Computed values

Compound  Case  Method  Remark  Result
amorphous phase of In-Ga-Zn-O with 5:1:3 cation stoichiometry  O atom (bonded to 1 In, 1 Ga and 1 Zn; to 2 In, 1 Ga and 1 Zn without the defect; 3.17 Å from the defect) at interstitial H (charge -1; as a hydroxyl; nearest metals Ga at 2.4 Å, Ga at 2.6 Å, Zn at 2.6 Å, In at 2.7 Å and In at 2.8 Å)  LAK on r²SCAN geometries  such values missed their lab check; a learned potential made the glass; it may ionize in a larger cell; metals trap two of the electrons, and in HSE06 such forms are almost never as stable as charge +1; includes a lasting rearrangement of the glass  quadrupole coupling C_Q of ¹⁷O 5.08 MHz
a-HfO2 (6.7 OH/nm²)  surface O atom (bonded to 3 Hf; 3.9 Å below the adsorbate-free surface's top heavy atom) beside reacted MoOCl4 (split into Cl3MoO (on O) and Cl (on Hf)), coverage 0.84 per nm²  PBEsol ΔSCF on r²SCAN+rVV10 geometries  its lab check passed, but had no case like this; one small patch, and a learned potential made the glass; other products may be lower  core-level O 1s binding energy (from the vacuum level of the adsorbate-free surface, calibrated to one measured line) 534.31 eV; core-level O 1s binding-energy shift (relative to the substrate's own line) -0.20 eV